Computed values

compound, case, functional, remark, result
gas-phase reaction In(NEt2)3 + NH3 → In(NH2)(NEt2)2 + HNEt2, -, r²SCAN-D4//PBE0-D3(BJ), not checked against measurements, reaction enthalpy at 298 K -3.3 kJ/mol
octafluorocyclobutane adsorbed on α-cristobalite SiO2(101) with 2.4 OSiMe3 and 2.4 OH per nm², "coverage 0.61 per nm², intact", rev-vdW-DF2//r²SCAN+rVV10, "not checked against measurements; distant slab atoms move, so it may depend on the cell's size; one of several forms of this termination", adsorption energy (negative if bound) -0.20 eV
gaseous Ru(allyl)Br(CO), name: (allyl)bromo(carbonyl)ruthenium, binary-encounter-Bethe (BEB) theory on Hartree-Fock orbitals with an ωB97M-V threshold, not checked against measurements; Hartree-Fock's electronic state may differ from DFT's, peak total electron-impact ionization cross section 18.4 Å²; electron energy at the peak of the ionization cross section 76 eV
the gas-phase reaction Co(MeCp)2 + NH3 → Co(MeCp)(NH2) + MeCpH, -, ωB97M(2)//PBE0-D3(BJ), not checked against measurements; the saddle lies below the separated products; far from the other functionals; a ground state's spin is unsure; the products need a change of spin; the barrier from the reactants' complex may be much higher, "activation enthalpy at 298 K (one step, from separated reactants) 172.7 kJ/mol"
"amorphous mixed oxide of indium, gallium and zinc in the atomic proportions 1:3:2", "Zn atom (bonded to 4 O; 3.45 Å from the defect) at interstitial H (charge -1; as a hydroxyl; nearest metals Ga at 2.4 Å, In at 2.7 Å, In at 2.8 Å, Ga at 3.1 Å and Zn at 3.4 Å)", HSE06 on r²SCAN geometries, "such values missed their lab check; a learned potential made the glass; metals trap two of the electrons, and in HSE06 such forms are almost never as stable as charge +1", quadrupole coupling C_Q of ⁶⁷Zn 17.3 MHz
TiI4 adsorbed on Al-terminated γ-TiAl(110), -, optB88-vdW//rev-vdW-DF2, "the same calculation in rev-vdW-DF2 missed its lab check; an adsorbed state has a lower form, perhaps behind a barrier", "adsorption energy (negative if bound) -1.12 eV; formation energy (against Ti(s), HI(g) and H2(g)) -5.86 eV"
"amorphous mixed oxide of indium, gallium and zinc in the atomic proportions 1:1:2", "O atom (bonded to 2 Ga and 1 Zn; to 1 In, 2 Ga and 1 Zn without the defect; 3.96 Å from the defect) at interstitial H (charge -1; as a hydroxyl; nearest metals Zn at 2.3 Å, Zn at 2.4 Å, In at 2.5 Å, Zn at 2.8 Å and Zn at 3.1 Å)", HSE06 on r²SCAN geometries, "such values missed their lab check; a learned potential made the glass; metals trap two of the electrons, and in HSE06 such forms are almost never as stable as charge +1", quadrupole coupling C_Q of ¹⁷O 4.86 MHz
CCO* → CO* + C* on Ru(10-15), -, rev-vdW-DF2, -, C-C distance in the transition state (breaking bond) 1.89 Å; magnitude of the transition state's imaginary frequency (rigid slab) 447 cm-1; net Bader charge on the adsorbate in the transition state -0.89 e; zero-point correction to the forward barrier -0.06 eV
an adatom of Al on free-standing monolayer 1T-PtS2, -, HSE, "the same atoms are lower as another defect; such sites, shapes and spins missed their lab check", "net spin moment (charge +2) 1 μB; distance from the Al atom to its nearest neighbour, S (charge +2) 2.42 Å; height of the Al atom above the sheet's outer atomic plane (charge +2) 1.41 Å; Bader charge of the Al atom (charge +2) 1.61 e; net spin moment (charge +1) 0.0 μB; distance from the Al atom to its nearest neighbour, S (charge +1) 2.77 Å"
aqueous-phase reaction between HF and Ge(SiH3)4 forming GeF(SiH3)3 and SiH4, "1 mol dm⁻³ in pure water, undissociated forms, no explicit solvent", LC-ωPBE-D3(BJ)/SMD//B3LYP-D4, checked against only a few measurements; the continuum hydrates HF too weakly, Gibbs energy of reaction at 25 °C -2.5 kJ/mol
Mo(321): N2* → 2 N*, -, r²SCAN+rVV10//rev-vdW-DF2, the same calculation in rev-vdW-DF2 missed its lab check, activation barrier from the adsorbed reactant 0.23 eV; energy of the transition state relative to the gas-phase reactant -1.80 eV
"wz-AlN:Zn,Ti with 16.7% Zn and 16.7% Ti as percentages of all cation sites", "zero pressure, single Al32Zn8Ti8N48 SQS realization, uniform (no nucleation or domain walls) switching through the layered hexagonal structure", r²SCAN+rVV10, this method missed its lab check; real films switch at far lower fields, intrinsic coercive field from the path's steepest slope (forward) 21.0 MV/cm; intrinsic coercive field from the path's steepest slope (backward) 20.4 MV/cm
uncovered (110) face of tungsten, "surface W atom (bonded to 10 W, and to Cl and Hf of the adsorbate; level with the adsorbate-free surface's top heavy atom) beside reacted HfCp2Cl2 (split into C10H9ClHf (on W), H (on W) and Cl (on W)), at a coverage of 0.88/nm²", PBEsol ΔSCF on r²SCAN+rVV10 geometries, "its lab check passed, but had no case like this; other products may be lower", "core-level W 4f7/2 binding energy (from the Fermi level, calibrated to one measured line) 31.24 eV; core-level W 4f7/2 binding-energy shift (relative to the substrate's own line) -0.15 eV"
low-density a-InGaZnO4 model with ρ = 5.24 g·cm⁻³, "H atom (neighbours Zn at 1.62 Å (which has 4 O), In at 2.23 Å (4 O); nearest O at 2.76 and 2.97 Å) at an O vacancy holding one H (charge 0; as H on metal; the missing O was bonded to 1 In, 1 Ga and 1 Zn; nearest metals Zn at 1.9 Å, In at 2.3 Å, Ga at 3.2 Å, In at 3.7 Å and In at 3.8 Å)", r²SCAN, a learned potential made the glass; it may ionize in a larger cell; this form is never the stable one in HSE06, net s spin on the atom (in its PAW sphere) 0.007 electrons
8-layer WS2 slab with the stacking sequence AbA BcB CaC AbA BcB CaC AbA BcB, "registry given bottom first, anions in caps", optB86b-vdW, not checked against measurements, mean electrostatic potential at layer 8's atoms minus layer 7's (from the bottom) -64.3 mV
(100) crystal face of the δ form of ZnCl2, "top Zn atom (originally bonded to 4 Cl) carrying 1 CH3CN, surface area of 1.82 nm² per cell", r²SCAN+rVV10, -, Bader charge of the Zn atom 1.26 e; total Bader charge of the ligands 0.06 e; outward displacement of the Zn atom 0.48 Å; length of the Zn atom's shortest bond to the surface 2.34 Å; number of the Zn atom's remaining bonds to the surface 4
"amorphous mixed oxide of indium, gallium and zinc in the atomic proportions 2:2:1", "O atom (neighbours Ga at 1.94 Å (which has 5 O), In at 2.05 Å (4 O), In at 2.17 Å (6 O), In at 2.34 Å (6 O)), quenched structure 7, no defects", r²SCAN ΔSCF, not checked against measurements; a learned potential made the glass, core-level O 1s binding-energy shift (relative to its element's mean in the defect-free film) 0.46 eV
fluorinated silicate glass (SiOF) containing 7 at.% F (Si36F8O68 cell), "reaction Si-O + H2 → Si-H + H-O of one molecule with one Si-O bond, one typical bond, r = 1.62 Å, θ(Si–O–Si) = 128°, nearest neighbors of attacked Si: 4 O, of leaving O: 2 Si", PBE0-D3(BJ) on r²SCAN+rVV10 geometries, the same calculation in r2SCAN+rVV10 missed its lab check on reaction energies; the glass is a bond-switching model, "reaction energy (from the free gas and the empty glass, negative if favourable) 1.15 eV"
Ni(111) with adsorbed CH3CH(CH3)NCH, -, rev-vdW-DF2, this method missed its lab check, "formation energy (against CH4(g), NH3(g) and H2(g)) 2.76 eV"
the aqueous half-reaction [CrO2F2(OH)]⁻ + H2O + 3 H⁺ + 3 e⁻ ⇌ [CrF2(OH)2(H2O)2]⁻, -, ωB97M-V/SMD//B3LYP-D4 with no outer waters, this method missed its lab check; the method's mean absolute error on like measurements is 0.49 V, standard reduction potential vs SHE 1.60 V
polar Pca2₁ phase of HfO2 with 6.25 cat.% Ce, "coherently strained (111) film, +2% biaxial, disorder represented by one Hf30Ce2O64 quasirandom cell, single ferroelectric domain, 1-axis long, 3-axis parallel to the fluorite-referenced polarization", GGA-PBEsol, not checked against measurements, elastic constant C11 301 GPa; elastic constant C22 370 GPa; elastic constant C33 365 GPa; elastic constant C23 117 GPa; elastic constant C13 86 GPa; elastic constant C12 112 GPa
the gas-phase dissociative ionization e⁻ + TaCl3(OiPr) → TaCl2(OiPr) + Cl⁺ + 2 e⁻, -, PBE0-D3(BJ)//ωB97X-D3(BJ), not checked against measurements, thermochemical threshold energy at 0 K 17.34 eV
CaZrO3 with the perovskite structure, "epitaxial (111) film, 0% in-plane biaxial strain, P21/c symmetry, axes a_pc ≤ b_pc ≤ c_pc", PBEsol on r²SCAN+rVV10 geometries, not checked against measurements, mean Born effective charge of Ca along a 2.35 e; mean Born effective charge of Ca along b 2.45 e; mean Born effective charge of Ca along c 2.45 e; mean Born effective charge of Zr along a 5.75 e; mean Born effective charge of Zr along b 5.84 e; mean Born effective charge of Zr along c 5.84 e
SiF4 on clean Ge(100)-p(2×2) with buckled dimers, associative (non-dissociative) adsorption at 0.78 nm⁻², r²SCAN+rVV10, this method missed its lab check, adsorption energy (negative if bound) -0.31 eV